* AgTa4 in I4/m: r²SCAN+SOC formation enthalpy 0.21 eV per atom
* HfRuGe in Pnma: DFT (r2SCAN) formation enthalpy -0.76 eV per atom
* Ga4TaZr in P6/mmm: hybrid DFT (HSE06) (remark: doubtful: it includes the strain energy of another functional's geometry) formation enthalpy -0.21 eV per atom
* HgCu5 in Cmmm: mBEEF (remark: doubtful: it includes the strain energy of another functional's geometry) formation enthalpy 0.08 eV per atom
* Ag3Ge in P6_3/mmc: r²SCAN+rVV10 (remark: doubtful: it includes the strain energy of another functional's geometry) formation enthalpy 0.12 eV per atom
* Fe3Pt12Cu in P4/mmm: DFT (LDA) (remark: not the ground state; doubtful: it includes the strain energy of another functional's geometry) formation enthalpy -0.13 eV per atom
* Co15Fe4Mn in P4/mmm: DFT (r2SCAN) formation enthalpy -0.03 eV per atom
* RhIrSrO6 in P-31c: DFT (LDA) (remark: doubtful: it includes the strain energy of another functional's geometry) formation enthalpy -1.70 eV per atom
* CuRuTi in I4mm: DFT (r2SCAN) formation enthalpy -0.28 eV per atom
* BaSrPt2Pb6 in Amm2: PET-OMAD-S (machine-learned potential) formation enthalpy -0.40 eV per atom
* Zr3TaAl2C2 in P-3m1: DFT-PBEsol formation enthalpy -0.66 eV per atom
* CoMoTiNb in P4mm: DFT-PBEsol formation enthalpy -0.18 eV per atom